With hybrid DFT (HSE06), we obtain for tetragonal RbMgAs (space group P4/nmm, No. 129) a formation energy per atom of -0.76 eV/atom. Calculations on TiWMoCo (space group Imm2) with PBEsol+DMFT yield a theoretical E_gap of 0.00 eV. With DFT (r2SCAN), we obtain for CuCo5 (space group Cmmm) (+1.5% biaxial strain in the (100) plane) a DOS within ~0.2 eV of E_F of 0.688 states/eV per atom, a spin polarisation in the vicinity of the Fermi level of -61.75 %, a maximum atom-resolved spin moment of 1.994 μ_B, a strain energy per atom of 3.688 meV atom⁻¹ and a mean in-plane stress σ_∥ (positive = tensile) of 3.406 GPa. With hybrid DFT (HSE06), we obtain for trigonal ZrSi4C5 (space group P3m1, No. 156) a theoretical lowest direct band-gap energy E_dir of 1.718 eV. Calculations on monoclinic CaCoS2O8 (space group C2/m, No. 12) (+1% axial strain along [100] at fixed cross-section) with hybrid DFT (HSE06) yield a total magnetic moment per atom of 0.25 μ_B/atom. With DFT (LDA), we obtain for tetragonal In2GaPAs2 (space group I-4m2, No. 119) (remark: doubtful: it includes the strain energy of another functional's geometry) a formation energy per atom of -0.23 eV/atom. With MS0, we obtain for trigonal Ag7Sn2 (space group P-3m1, No. 164) (remark: doubtful: it includes the strain energy of another functional's geometry) a formation energy per atom of -0.02 eV/atom. Calculations on tetragonal Sc2Cd (space group I4/mmm, No. 139) with MACE-MPA-0 (machine-learned potential) yield a wavenumber of the lowest-lying optical phonon at the Brillouin zone centre (negative if imaginary) of 117.2 1/cm. Calculations on tetragonal SnSeS (space group P4/mbm, No. 127) (in the PbSeS lattice) with DFT (r2SCAN) yield a DOS within ~0.4 eV of E_F of 0.066 states/eV per atom. With DFT-PBEsol, we obtain for HgCd5S4Te2 (space group P3m1) (remark: without LO-TO splitting) an ω_max(Γ) of 284 1/cm. Calculations on HfZr2Ni4Ge2Si2 (space group Immm) with hybrid DFT (HSE06) yield a volume per atom of 14.4 Å^3/atom. Calculations on tetragonal Fe2ZrGe2 (space group I4/mmm, No. 139) with DFT-PBEsol (remark: doubtful) yield a total magnetic moment per atom of 0.40 μ_B/atom. With PET-OMAD-S (machine-learned potential), we obtain for CuBiO2 (space group P21/m) (-2.25% biaxial strain in the (001) plane, other dimensions held) a strain energy per atom of 7.385 meV atom⁻¹ and a mean in-plane stress σ_∥ (positive = tensile) of -3.471 GPa. Calculations on orthorhombic Co3Ni3Pd2 (space group Pmmm, No. 47) with EAM (force field) yield a volume per atom of 12.1 Å^3/atom. With DFT-PBEsol, we obtain for tetragonal Co2TiSi2 (space group I4/mmm, No. 139) a volume per atom of 12.5 Å^3/atom. With DFT (LDA), we obtain for cubic Cu2MnGa (space group Fm-3m, No. 225) (noncollinear tetrahedral spin configuration) a maximum atom-resolved spin moment of 3.207 μ_B and an energy relative to the ferromagnetically initialized state of 97.55 meV per Mn atom. With hybrid DFT (HSE06), we obtain for hexagonal KHgNO3Cl2 (space group P63/mmc, No. 194) a theoretical lowest direct band-gap energy E_dir of 5.139 eV. Calculations on SmPdGe (space group Cmcm) with DFT-PBEsol yield a volume per atom of 20.8 Å^3/atom. With SevenNet-l3i5 (machine-learned potential), we obtain for MgHgO2 (space group Pmmn) an arithmetic mean of the Voigt and Reuss shear moduli of 29.42 GPa, an E_VRH of 80.29 GPa, a Voigt-Reuss-Hill Poisson ratio ν_VRH of 0.364, a longitudinal sound velocity v_l (polycrystalline) of 4.062 km s⁻¹, a S-wave velocity of the polycrystalline material of 1.876 km s⁻¹ and a θ_D^el of 269.3 K. With r²SCAN+D3(BJ), we obtain for triclinic C14H12O8S4 (space group P-1, No. 2) (uniaxially strained by -1% along [001]) a theoretical E_gap of 0.93 eV. Calculations on YScGa2N4 (space group R3m) with SevenNet-l3i5 (machine-learned potential) yield a wavenumber of the lowest-lying optical phonon at the Brillouin zone centre (negative if imaginary) of -160.5 1/cm. With PET-OMat-S (machine-learned potential), we obtain for rhombohedral Ni4AgCuAl2 (space group R-3m, No. 166) a wavenumber of the lowest-lying optical phonon at the Brillouin zone centre (negative if imaginary) of 87.82 1/cm. Calculations on tetragonal TaPd7 (space group I4/mmm, No. 139) (+3% (110) biaxial strain, out-of-plane dimension fixed) with EAM (force field) yield a strain energy per atom of 28.91 meV atom⁻¹ and a mean in-plane stress σ_∥ (positive = tensile) of 9.253 GPa. With optB88-vdW, we obtain for Ag2CoGeSe4 (space group Pmn21) (remark: not the ground state) a DOS within ~0.4 eV of E_F of 0.467 states/eV per atom, a spin polarisation in the vicinity of the Fermi level of -37.04 % and a maximum atom-resolved spin moment of 1.907 μ_B. Calculations on tetragonal Nb5Te4 (space group I4/m, No. 87) (under biaxial strain of -1% in the (001) plane) with DFT-PBEsol yield a DOS within ~0.2 eV of E_F of 0.601 states/eV per atom, a strain energy per atom of 2.575 meV atom⁻¹ and a mean in-plane stress σ_∥ (positive = tensile) of -1.778 GPa. Calculations on orthorhombic OsFeNi4 (space group Pmmm, No. 47) with DFT (r2SCAN) yield a DOS within ~0.2 eV of E_F of 0.793 states/eV per atom, a spin polarisation in the vicinity of the Fermi level of -12.47 % and a maximum atom-resolved spin moment of 3.070 μ_B. Calculations on monoclinic Cu2HgGeSTe3 (space group Cm, No. 8) with vdW-DF3-opt1 yield a DOS within ~0.2 eV of E_F of 0.075 states/eV per atom. Calculations on orthorhombic LiVPO5 (space group Aem2, No. 39) with revTPSS yield a maximum atom-resolved spin moment of 0.982 μ_B. Calculations on tetragonal MnAgIn2Te4 (space group I-42m, No. 121) (under biaxial strain of -3% in the (001) plane) with DFT (LDA) yield a DOS within ~0.2 eV of E_F of 0.360 states/eV per atom, a spin polarisation in the vicinity of the Fermi level of -75.59 % and a maximum atom-resolved spin moment of 4.250 μ_B. With SCAN0, we obtain for trigonal RbMgCrF6 (space group P312, No. 149) a total magnetic moment per atom of 0.33 μ_B/atom. With MACE-MPA-0 (machine-learned potential), we obtain for Cu2GaScS4 (space group I-4) (remark: without LO-TO splitting) an ω_max(Γ) of 333 1/cm. With DFT (r2SCAN), we obtain for NbPt5Zn2 (space group I4/mmm) (-1% biaxial strain in the (001) plane) an ε_⊥ (normal to the (001) plane) of 1.338 %.